orthorhombic Sc₃BO₆ (Pnma, no. 62) was studied in r2SCAN+rVV10, where its modulus of rigidity (G) equals 87 GPa and its tensile modulus equals 225 GPa.
tetragonal ZrZnGa₂ (P4/mmm, no. 123) was studied in r²SCAN, where its modulus of rigidity (G) equals 74 GPa and its tensile modulus equals 182 GPa.
Within r²SCAN, A15 Zr₃Hg is found to have a modulus of rigidity (G) of 64 GPa and a tensile modulus of 161 GPa.
triclinic Cu₈Mg₁₆PtIn₇Se₃₂ (P1, no. 1) was studied in r2SCAN+rVV10, where its modulus of rigidity (G) equals 16 GPa and its tensile modulus equals 44 GPa.